Rb3NaCo2Br8 in P-3m1 / r2SCAN+U+rVV10 / conduction-band effective mass: 27.00 m_e
Rb$_{2}$CdPb in Cmcm, No. 63 / r2SCAN shifted to the HSE06 gap+SOC / refractive index at 589 nm for light polarized along a: 2.18 / refractive index along the b axis at 589 nm: 3.65 / index of refraction along c at a wavelength of 589 nm: 3.31
AgMn2S4 in P2/m / DFT (r2SCAN) (remark: metallic, and in good metals electrons carry most of the heat) / ratio of bulk modulus to shear modulus: 2.70 / longitudinal sound velocity: 4.18 km s⁻¹ / v$_{t}$: 2.08 km s⁻¹ / mean sound velocity v$_{m}$: 2.33 km s⁻¹ / Debye temperature θ$_{D}$: 259 K / κ$_{L}$,min: 0.65 W/m-K
Nb$_{2}$O$_{2}$F$_{3}$ in C2/c, No. 15 / DFT (r2SCAN) / shear modulus μ: 54.7 GPa / elastic modulus (E): 140 GPa / Poisson's ratio ν: 0.28 / ρ: 5.05 g/cm3 / B: 102 GPa / universal anisotropy index A^U: 3.0
KAgHg$_{2}$Cl$_{8}$ in P$\bar{1}$, No. 2 / r2SCAN+rVV10 / average Bader charge of K: 0.87 e / average Bader charge of Ag: 0.95 e / average Bader charge of Hg: 0.90 e / average Bader charge of Cl: -0.45 e
NiFeO(PO$_{4}$) in Pnma, No. 62 / r2SCAN+U / VB1–VB2 splitting in the spin channel of the VBM: 0.00 eV
Ca$_{2}$NiCoN$_{2}$ in Pmmm, No. 47 / DFT (r2SCAN) / electron DOS effective mass: 1.0 m_e / electron effective density of states (Nc) at room temperature: 2.7e+19 cm^-3 / energy offset of the next same-spin conduction band: 0.13 eV / hole effective mass: 2.2 m_e / hole DOS mass m$_{dh}$: 3.3 m_e / N$_{v}$ at room temperature: 1.5e+20 cm^-3
Ti$_{5}$NbGa$_{4}$ in P4/mmm, No. 123 / DFT (r2SCAN) / CIELAB lightness: 79 / CIELAB a*: 1 / yellowness (b*): 3 / CIELAB chroma C*: 3
BiNiIn$_{2}$S$_{6}$ in P2$_{1}$/m, No. 11 / r2SCAN+rVV10 shifted to the HSE06 gap / n$_{∞}$: 3.08 / electronic contribution to the dielectric constant: 9.48 / refractive index at a wavelength of 589 nm: 3.14 / birefringence in the long-wavelength limit: 0.640 / birefringence at a wavelength of 589 nm: 0.600 / lowest photon energy with direct absorption coefficient α$_{dir}$ ≥ 1 μm⁻¹: 1.17 eV
Sc3Pd4Sn in P4/mmm / DFT (r2SCAN) / reflectance dip wavelength: 420 nm / reflectivity at the dip wavelength: 32 %
CaYNi$_{8}$C$_{2}$ in P6/mmm, No. 191 / DFT (r2SCAN) / bulk modulus: 168 GPa
Mg$_{8}$Ag$_{2}$Ga in Immm, No. 71 / DFT (r2SCAN) / Fermi-level DOS projected onto Ag 4d orbitals (per eV per Ag atom): 0.019 / Fermi-level DOS projected onto Ga 4s orbitals (per eV per Ga atom): 0.054 / Fermi-level DOS projected onto Ga 4p orbitals (per eV per Ga atom): 0.51